CsTa2WTeSe3S2 (space group Cm) / r²SCAN / net spin moment: 0.00 μ_B/atom